r2SCAN+rVV10 gives SrLaAgSeS2 [Cmcm] a pressure derivative of the band gap of -1.4 meV/GPa, a calculated volumetric deformation potential of the energy gap of 0.06 eV, a calculated volume deformation potential of the minimum direct band gap of -0.83 eV and an incompressibility K of 45.1 GPa. r2SCAN shifted to the HSE06 gap predicts that Ra2ScPaO6 [Fm-3m, cubic] has a refractive index in the long-wavelength limit of 1.99, a high-frequency dielectric constant of 3.96, an index of refraction n for 589 nm light of 2.02, a V-number of 45, a threshold energy for direct absorption of 1 per micrometer of 5.94 eV and a calculated offset of the absorption onset above the band gap of 0.60 eV. r2SCAN+U+rVV10 gives alpha-CrF$_{4}$ an average QTAIM atomic volume of Cr of 6.5 Å^3 and an average QTAIM atomic volume of F of 13.2 Å^3. r2SCAN+SOC predicts that Rb$_{2}$TeS [Pnma, No. 62] has a valence-band spin-splitting energy of 0.00 meV, a spin-splitting parameter α of the valence band of 0.00 eV Å, a conduction band spin-splitting energy of 0.00 meV and a conduction band spin splitting parameter α$_{c}$ of 0.00 eV Å. r2SCAN predicts that β′-MoO$_{3}$ [P2$_{1}$/c, No. 14] has a second-order elastic constant C$_{11}$ of 139 GPa, a second-order elastic constant C$_{12}$ of 9.6 GPa, a second-order elastic constant C$_{13}$ of 5.2 GPa, a second-order elastic constant C$_{22}$ of 74.9 GPa, a second-order elastic constant C$_{23}$ of 15.0 GPa and a second-order elastic constant C$_{33}$ of 62.3 GPa. r2SCAN+U predicts that Cs2UF6 [P-3m1] has a mean Bader charge on cesium atoms of 0.93 e, a mean Bader charge on uranium atoms of 2.80 e and a mean Bader charge on fluorine atoms of -0.78 e. r2SCAN gives Nb$_{2}$Ru$_{3}$In [P4/mmm, No. 123] a bulk modulus B of 215 GPa. r2SCAN gives NaMg$_{2}$TcN$_{4}$ [Pmn2$_{1}$, No. 31] an elastic shear modulus of 45.1 GPa, a modulus of elasticity of 118 GPa, a Poisson's ratio ν of 0.30, a volumetric mass density of 3.46 g cm⁻³, an incompressibility K of 97.3 GPa and an A^U of 0.37.